Computed values

Au$_{2}$RbCs (P4/mmm) was studied in PBEsol, where its formation energy equals -0.14 eV/atom.